DFT results

compound & space group & system & functional & remark & substitutional energy [eV] \\
\hline
A15 AuTa$_3$ & Pm$\bar{3}$n, #223 & Pb dopant on a Ta site ($\mathrm{Pb_{Ta}}$), site fraction 1/24 & PET-OMAD-S (machine-learned potential) & - & 1.53 \\
defect chalcopyrite Al$_2$HgS$_4$ & - & Ge dopant on an Al site ($\mathrm{Ge_{Al}}$) (site 2 of 2), site fraction 1/16 & PBEsol+D3(BJ) & doubtful: it includes the strain energy of another functional's geometry & 2.86 \\
AuIr$_2$Sc$_4$ & R$\bar{3}$m, #166 & Cd dopant on an Au site ($\mathrm{Cd_{Au}}$), site fraction 1/4 & PET-MAD-S 1.6 (machine-learned potential) & - & 1.11 \\
Al$_2$InP$_2$As & P6$_3$mc, #186 & Si dopant on an As site ($\mathrm{Si_{As}}$), site fraction 1/8 & DFT (LDA) & doubtful: it includes the strain energy of another functional's geometry & 1.31 \\
Cd$_5$STe$_4$ & Cm, #8 & P dopant on a Te site ($\mathrm{P_{Te}}$) (site 2 of 4), site fraction 1/12 & DFT-PBEsol & - & 1.33 \\
NiBa$_2$SbO$_6$ & Fm$\bar{3}$m, #225 & Sn dopant on a Sb site ($\mathrm{Sn_{Sb}}$), site fraction 1/4 & BLYP & doubtful: it includes the strain energy of another functional's geometry & 0.03 \\
Ti$_7$HfC$_2$N$_2$ & Pmm2, #25 & P dopant on a C site ($\mathrm{P_{C}}$) (site 2 of 2), site fraction 1/8 & DFT (LDA) & doubtful: it includes the strain energy of another functional's geometry & 0.53 \\
Zn$_4$Cd$_2$MgS$_7$ & Cm, #8 & As dopant on a S site ($\mathrm{As_{S}}$) (site 6 of 7), site fraction 1/14 & DFT-PBEsol & - & 2.65 \\
LaRhSi & P213 & Ga substituting for Si, 1 in 8 & hybrid DFT (HSE06) & doubtful: it includes the strain energy of another functional's geometry & 0.93 \\
La$_3$CSb & P6$_3$/mmc, #194 & Pb dopant on a Sb site ($\mathrm{Pb_{Sb}}$), site fraction 1/6 & PET-MAD-S 1.6 (machine-learned potential) & - & 0.78 \\
rock-salt ScS & Fm$\bar{3}$m, #225 & Gd dopant on a Sc site ($\mathrm{Gd_{Sc}}$), site fraction 1/16 & hybrid DFT (HSE06) & doubtful: it includes the strain energy of another functional's geometry & 0.06 \\
La2NbO5 & I4/m & Ta substituting for Nb, 1 in 4 & AM05 & doubtful: it includes the strain energy of another functional's geometry & -0.35 \\